Simulation summary

- YPt2Si2 (space group I4/mmm): RPBE (remark: not checked against measurements; the lattice has imaginary phonons at 295 K in one or more functionals) (ρ₀λ)_a, constant mean free path 13.0 ×10⁻¹⁶ Ω m², resistivity–mean free path product for transport along c, constant-λ approximation 9.14 ×10⁻¹⁶ Ω m², directionally averaged resistivity–mean free path product, constant-λ approximation 11.4 ×10⁻¹⁶ Ω m²
- Sc3OsC4 (space group Immm): LAK (remark: not checked against measurements; the lattice has imaginary phonons at 295 K in one or more functionals) (ρ₀λ)_a, constant mean free path 29.9 ×10⁻¹⁶ Ω m², ρ₀λ product along b (constant mean free path approximation) 8.71 ×10⁻¹⁶ Ω m², resistivity–mean free path product for transport along c, constant-λ approximation 68.3 ×10⁻¹⁶ Ω m², directionally averaged resistivity–mean free path product, constant-λ approximation 18.4 ×10⁻¹⁶ Ω m²